| Compound | System | Method | Remark | Result |
|---|---|---|---|---|
| α-cristobalite SiO2(101) with 4.9 single silanols per nm² | etch step (*O)3SiBr + HF(g) + H2O(g) → (*O)3SiF + HBr(g) + H2O(g) (HF replacing Br, with H2O as the proton's relay), 1.63 nm² cell | HSE06-D3(BJ)//r²SCAN+rVV10 | - | calculated energy gap E_g of the thin slab with its surface states prior to the reaction 7.19 eV; vacuum-aligned HOMO level of the starting slab -8.63 eV; E_LUMO (slab, before reaction, vs. vacuum) -1.44 eV; calculated E_LUMO − E_HOMO of the reacted thin slab (surface states counted, any gas product removed) 7.74 eV; E_HOMO of the reacted slab (E_vac = 0, any gas product removed) -9.14 eV; E_LUMO − E_vac of the slab (after the step, any gaseous product desorbed) -1.40 eV |
| Si(111), with one CH3 on each top Si atom | etch step (*Si)3Si(CH3) + HF(g) → (*Si)3SiF + CH4(g) (HF replacing CH3), 1.15 nm² cell | HSE06-D3(BJ)//r²SCAN+rVV10 | its k-points omit Γ, so the gap may be too wide | calculated energy gap E_g of the thin slab with its surface states prior to the reaction 1.81 eV; vacuum-aligned HOMO level of the starting slab -4.37 eV; E_LUMO (slab, before reaction, vs. vacuum) -2.56 eV; calculated HOMO–LUMO gap of the thin slab at the transition state, including surface states 1.79 eV; calculated E_LUMO − E_HOMO of the reacted thin slab (surface states counted, any gas product removed) 1.80 eV; E_HOMO of the reacted slab (E_vac = 0, any gas product removed) -4.58 eV |
| β-Si3N4(0001) with a mixed termination of 6.0 OH nm⁻² and 6.0 NH nm⁻² | etch step (*N)2(*NH)Si(OH) + H2O(g) → (*N)2Si(OH)2···*NH2 (H2O adding across the Si-N back bond (to *NH), with a neighbouring group of the surface as the proton's relay), 1.50 nm² cell | r²SCAN+rVV10 | one edge is a state of the slab's back; the surface is metastable, as it has a lower form | calculated energy gap E_g of the thin slab with its surface states prior to the reaction 4.63 eV; calculated HOMO–LUMO gap of the thin slab at the transition state, including surface states 4.59 eV; calculated thin-slab band gap including surface states with the products adsorbed 4.61 eV |
| Cl-terminated Si0.5Ge0.5(100)-(2×1) with one Cl per dimer atom | etch step (*Ge)(*Si)(*SiCl)GeCl + HCl(g) → (*Ge)(*Si)GeCl2 + *SiHCl (HCl breaking the Ge-Si dimer bond), at the Ge that starts bonded to Cl at 2.16, Si at 2.41, Si at 2.47 and Ge at 2.44 Å, whose 2.47 Å bond breaks, 1.22 nm² cell | HSE06-D3(BJ)//r²SCAN+rVV10 | its k-points omit Γ, so the gap may be too wide; one random arrangement of the alloy | calculated energy gap E_g of the thin slab with its surface states prior to the reaction 1.89 eV; vacuum-aligned HOMO level of the starting slab -6.56 eV; E_LUMO (slab, before reaction, vs. vacuum) -4.67 eV; calculated HOMO–LUMO gap of the thin slab at the transition state, including surface states 1.60 eV; calculated thin-slab band gap including surface states with the products adsorbed 1.94 eV |